Calculations on AuCu2GeSe4 in #121 with DFT-r2SCAN yield an electric field gradient V_zz at Au of 7.56 ×10²¹ V/m² and a η_Q(Au) of 0.00.
With DFT-r2SCAN, we obtain for IrHgAg2F8 in #10 an electric field gradient V_zz at Ir of -41.0 ×10²¹ V/m², a η_Q(Ir) of 0.28, an abs(C_Q) for Ir of 808 MHz and a highest nuclear quadrupole resonance frequency of iridium of 409 MHz.
With r2SCAN+rVV10, we obtain for Ca2PtGa in R3m an electric field gradient V_zz at Pt of 27.0 ×10²¹ V/m² and a η_Q(Pt) of 0.00.
With r2SCAN+rVV10, we obtain for Au3KRb2As2 in #166 an electric field gradient V_zz at As of -0.37 ×10²¹ V/m², an abs(C_Q) for As of 2.76 MHz and a highest nuclear quadrupole resonance frequency of arsenic of 1.38 MHz.
With DFT-r2SCAN, we obtain for IrAgS2 in #194 an electric field gradient V_zz at Ir of 13.7 ×10²¹ V/m², a η_Q(Ir) of 0.00, an abs(C_Q) for Ir of 270 MHz and a highest nuclear quadrupole resonance frequency of iridium of 135 MHz.
With r2SCAN+rVV10, we obtain for SnHgK2Te4 in #121 an electric field gradient V_zz at Hg of -4.94 ×10²¹ V/m² and a η_Q(Hg) of 0.00.
With DFT-r2SCAN, we obtain for Ti4HgGaN2 in P-6m2 an electric field gradient V_zz at Hg of -46.7 ×10²¹ V/m², a η_Q(Hg) of 0.00, an abs(C_Q) for Hg of 437 MHz and a highest nuclear quadrupole resonance frequency of mercury of 219 MHz.
With DFT-r2SCAN, we obtain for Zn3Au2NiZr3 in #189 an electric field gradient V_zz at Au of 24.2 ×10²¹ V/m², a η_Q(Au) of 0.00, an abs(C_Q) for Au of 320 MHz and a highest nuclear quadrupole resonance frequency of gold of 160 MHz.
Calculations on NiPtSb4 in P2/m with DFT-r2SCAN yield an electric field gradient V_zz at Pt of -2.35 ×10²¹ V/m² and a η_Q(Pt) of 0.36.
Calculations on Ir2Cu3Zn3 in Pmmm with DFT-r2SCAN yield an electric field gradient V_zz at Ir of 3.41 ×10²¹ V/m², a η_Q(Ir) of 0.32, an abs(C_Q) for Ir of 67.3 MHz and a highest nuclear quadrupole resonance frequency of iridium of 34.2 MHz.
With DFT-r2SCAN, we obtain for IrSnCuS4 in #74 an electric field gradient V_zz at Ir of 7.57 ×10²¹ V/m², a η_Q(Ir) of 0.67, an abs(C_Q) for Ir of 149 MHz and a highest nuclear quadrupole resonance frequency of iridium of 80.1 MHz.
With DFT-r2SCAN, we obtain for CuIrS2 in C2/m an electric field gradient V_zz at Ir of 10.1 ×10²¹ V/m² and a η_Q(Ir) of 0.53.
With DFT-r2SCAN, we obtain for Al3Ir2 in #164 an electric field gradient V_zz at Ir of -1.91 ×10²¹ V/m², a η_Q(Ir) of 0.00, an abs(C_Q) for Ir of 37.8 MHz and a highest nuclear quadrupole resonance frequency of iridium of 18.9 MHz.
With DFT-r2SCAN, we obtain for Bi2IrZr6 in #189 an electric field gradient V_zz at Ir of 42.1 ×10²¹ V/m², a η_Q(Ir) of 0.00, an abs(C_Q) for Ir of 830 MHz, a highest nuclear quadrupole resonance frequency of iridium of 415 MHz and an electric field gradient V_zz at Bi of 1.83 ×10²¹ V/m².
Calculations on AuCu2Pt3 in #164 with DFT-r2SCAN yield an electric field gradient V_zz at Au of 2.52 ×10²¹ V/m² and a η_Q(Au) of 0.00.
Calculations on Pt3IrMg4 in #123 with DFT-r2SCAN yield an electric field gradient V_zz at Ir of 1.36 ×10²¹ V/m² and a η_Q(Ir) of 0.00.
With DFT-r2SCAN, we obtain for SnAuCu in #139 an electric field gradient V_zz at Au of -7.33 ×10²¹ V/m² and a η_Q(Au) of 0.00.
Calculations on AuYSe2 in #40 with DFT-r2SCAN yield an electric field gradient V_zz at Au of -28.7 ×10²¹ V/m², a η_Q(Au) of 0.64, an abs(C_Q) for Au of 379 MHz and a highest nuclear quadrupole resonance frequency of gold of 202 MHz.
With r2SCAN+rVV10, we obtain for OsTlNa2Br8 in #10 an electric field gradient V_zz at Os of 29.8 ×10²¹ V/m², a η_Q(Os) of 0.76, an abs(C_Q) for Os of 619 MHz and a highest nuclear quadrupole resonance frequency of osmium of 338 MHz.
Calculations on AuYSrSi3 in #69 with DFT-r2SCAN yield an electric field gradient V_zz at Au of 26.2 ×10²¹ V/m², a η_Q(Au) of 0.14, an abs(C_Q) for Au of 347 MHz and a highest nuclear quadrupole resonance frequency of gold of 174 MHz.
With DFT-r2SCAN, we obtain for Pt2Pd3Sb in #65 an electric field gradient V_zz at Pt of -12.0 ×10²¹ V/m² and a η_Q(Pt) of 0.06.
Calculations on Ir2Mg4B3 in #12 with DFT-r2SCAN yield an electric field gradient V_zz at Ir of 33.4 ×10²¹ V/m², a η_Q(Ir) of 0.20, an abs(C_Q) for Ir of 659 MHz and a highest nuclear quadrupole resonance frequency of iridium of 332 MHz.
Calculations on YPtAuZn in R3m with DFT-r2SCAN yield an electric field gradient V_zz at Pt of 20.2 ×10²¹ V/m², a η_Q(Pt) of 0.00, an electric field gradient V_zz at Au of 17.2 ×10²¹ V/m² and a η_Q(Au) of 0.00.
With DFT-r2SCAN, we obtain for La2PtAuAl6 in P4mm an electric field gradient V_zz at Pt of -1.33 ×10²¹ V/m², a η_Q(Pt) of 0.00, an electric field gradient V_zz at Au of 1.04 ×10²¹ V/m², a η_Q(Au) of 0.00, an abs(C_Q) for Au of 13.8 MHz and a highest nuclear quadrupole resonance frequency of gold of 6.90 MHz.
With DFT-r2SCAN, we obtain for Zn13Au in #12 an electric field gradient V_zz at Au of -3.46 ×10²¹ V/m², a η_Q(Au) of 0.30, an abs(C_Q) for Au of 45.7 MHz and a highest nuclear quadrupole resonance frequency of gold of 23.2 MHz.
Calculations on Ir2TiY2 in #15 with DFT-r2SCAN yield an electric field gradient V_zz at Ir of -23.6 ×10²¹ V/m², a η_Q(Ir) of 0.62, an abs(C_Q) for Ir of 466 MHz and a highest nuclear quadrupole resonance frequency of iridium of 248 MHz.
Calculations on Ir2ZnSe4 in #227 with DFT-r2SCAN yield an electric field gradient V_zz at Ir of -12.6 ×10²¹ V/m², a η_Q(Ir) of 0.00, an abs(C_Q) for Ir of 248 MHz and a highest nuclear quadrupole resonance frequency of iridium of 124 MHz.
Calculations on La2IrGa12 in P4/nbm with DFT-r2SCAN yield an electric field gradient V_zz at Ir of 2.14 ×10²¹ V/m² and a η_Q(Ir) of 0.00.
Calculations on C10H17AuCuN6O in P-1 with r2SCAN+rVV10 yield an electric field gradient V_zz at Au of 65.3 ×10²¹ V/m² and a η_Q(Au) of 0.02.
Calculations on Pt2Ru3Y8 in #65 with DFT-r2SCAN yield an electric field gradient V_zz at Pt of -13.5 ×10²¹ V/m² and a η_Q(Pt) of 0.05.
Calculations on IrCaSi2 in #63 with DFT-r2SCAN yield an electric field gradient V_zz at Ir of 17.2 ×10²¹ V/m² and a η_Q(Ir) of 0.67.
With DFT-r2SCAN, we obtain for Mg3IrCu in Cmcm an electric field gradient V_zz at Ir of -6.13 ×10²¹ V/m², a η_Q(Ir) of 0.07, an abs(C_Q) for Ir of 121 MHz and a highest nuclear quadrupole resonance frequency of iridium of 60.5 MHz.